DFT results

compound  symmetry  case  functional  remark  result
isolated neutral Ti–In diatomic system  -  for the lowest-energy unrestricted determinant found  scalar-relativistic PBE0  unlike r2SCAN's  net unpaired electron count at an internuclear distance of 1.8 Å 5
AlCl3(ads) → AlCl2(ads) + Cl(ads) on Al-terminated Al3Ta(110)  -  -  RPBE//rev-vdW-DF2  this method puts whole depositions too far uphill  Δ_rE for separately adsorbed species 0.39 eV
SrTiO3  Pm-3m  cubic perovskite structure, in tension along [111], other stresses relaxed  DFT-r2SCAN  in r2SCAN the structure is unstable, or nearly so, even before it's strained; run without spin, though a magnetic state lies lower at the highest stress  strain perpendicular to both the pulling direction and [1-10] at 15% axial extension -2.8 %; strain perpendicular to both the pulling direction and [1-10] at 17.5% axial extension -3.2 %; strain perpendicular to both the pulling direction and [1-10] at 20% axial extension -3.5 %; strain perpendicular to both the pulling direction and [1-10] at 22.5% axial extension -3.8 %; strain perpendicular to both the pulling direction and [1-10] at 25% axial extension -4.0 %; strain perpendicular to both the pulling direction and [1-10] at 27.5% axial extension -4.2 %
the aqueous cleavage of the Si-Si bond of Si(OH)3-SiH3 (a cluster model of silicon) by water  -  6 further explicit waters, in pure water, associative path  r²SCAN-D4/SMD//B3LYP-D4  this method missed its lab check; in ωB97M-V/SMD it lies below a neighboring minimum, so is no barrier from that side  free energy of TS1 (Si–O formation with H transfer) relative to the isolated reactants at 25 °C 60.9 kJ mol⁻¹
homogeneous gas reaction in which Ga(CH3)3 and SiH2Cl2 swap ligands to yield GaH(CH3)2 and SiHCl2CH3  -  -  transition-state theory with Eckart tunneling on ωB97M-V//ωB97X-D3(BJ)  not checked against measurements  log10 of the per-collision reaction probability at 100 °C in the high-pressure limit -18.4; log10 of the per-collision reaction probability at 200 °C in the high-pressure limit -15.7; log10 of the per-collision reaction probability at 300 °C in the high-pressure limit -14.0; log10 of the per-collision reaction probability at 400 °C in the high-pressure limit -12.7
amorphous 1:3:6 indium-gallium-zinc oxide  -  In atom (with a share of the trapped electrons; neighbours O at 2.09, 2.20, 2.20 and 2.26 Å; nearest metal Zn at 2.61 Å; 4.48 Å from the defect) at interstitial H (charge -1; as a hydroxyl; nearest metals Zn at 2.4 Å, Zn at 2.4 Å, Zn at 2.6 Å, Ga at 2.7 Å and Ga at 2.8 Å)  LAK ΔSCF on r²SCAN geometries  not checked against measurements; a learned potential made the glass; metals trap two of the electrons, and in HSE06 such forms are almost never as stable as charge +1; includes a lasting rearrangement of the glass; without the cell's charged background, about 0.2 eV higher per unit of positive charge  core-electron binding energy shift ΔCEBE of In 3d from the In mean in the defect-free film -0.23 eV
amorphous 2:1:2 indium-gallium-zinc oxide  -  Ga atom (with a share of the trapped electrons; neighbours O at 1.91, 1.96 and 1.99 Å; nearest metal Ga at 2.54 Å; 1.62 Å from the defect) at an O vacancy (charge 0; the missing O was bonded to 1 In and 2 Ga; nearest metals Ga at 1.6 Å, Ga at 1.6 Å, In at 2.7 Å, Ga at 3.2 Å and Zn at 3.3 Å)  DFT-r2SCAN  a learned potential made the glass  excess s-electron population in the atomic sphere over that of the same atom in the absence of the defect 0.09
monoclinic hafnium oxide  -  C_O-H_i associate, O site, CN = 3 (Hf), d_avg = 2.08 Å, M = 0 μB (q = +3), 1 μB (q = +2), metastable at q = +2  HISS  it has rearranged away from the named sites; one charge is never the lowest (negative U); the host also self-traps holes; such values missed their lab check  E_em^vert (h⁺ capture, initial q = +2) 3.96 eV; vertical photoionization energy for hole emission from charge state +3 6.37 eV
amorphous indium gallium oxide with an atomic In:Ga ratio of 3:1  -  O atom (neighbours In at 2.11 Å (which has 6 O), In at 2.12 Å (5 O), In at 2.25 Å (5 O), In at 2.26 Å (6 O)), pristine structure from quench run 1  r²SCAN ΔSCF  not checked against measurements; a learned potential made the glass  core-electron binding energy shift ΔCEBE of O 1s from the O mean in the defect-free film 0.19 eV
gas-phase reaction Ti(NHMe)(NMe2)3 → TiH(NMe2)3 + HN=CH2  -  -  ωB97M-V//PBE0-D3(BJ)  not checked against measurements  one-step activation enthalpy at 298 K 200.5 kJ mol⁻¹; Gibbs free energy of activation at 298 K and 1 bar (one step) 207 kJ mol⁻¹; Gibbs free energy of activation at 500 K and 1 bar (one step) 209 kJ mol⁻¹; Gibbs free energy of activation at 700 K and 1 bar (one step) 210 kJ mol⁻¹
Ta2O5 with an amorphous structure  -  reaction Ta-O + NH3 → Ta-NH2 + H-O of one molecule with one Ta-O bond, attack on Ta bonded to 5 O, cleaving one 1.92 Å bond to O that bridges 2 Ta at 153°, site chosen for low product energy  PBE0-D3(BJ) on r²SCAN+rVV10 geometries  barely checked against measurements; a learned potential made the glass; probably about 0.2 eV too low, to judge by coupled cluster on molecules; the search is unsure in glasses with a metal; the attacked bond doesn't fully break  energy of the transition state with respect to the separated reactants (free molecule and glass) 0.91 eV; activation barrier ΔE‡ referenced to the molecule's most stable precursor state at the bond 1.71 eV
homogeneous gas reaction in which NbF5 and SiH2Cl2 swap ligands to yield NbHF4 and SiHCl2F  -  -  ωB97X-D3(BJ)  -  length of the reacting Nb–F bond in the first reactant 1.87 Å; first-reactant Mayer bond order for the Nb–F bond that undergoes reaction 0.93; Hirshfeld charge of Nb in the first reactant 1.16 e; internuclear distance of the reacting Si–H bond in the second reactant 1.47 Å; Si-H Mayer BO (reacting bond, reactant 2) 0.94; q_Hirshfeld(Si) in reactant 2 0.35 e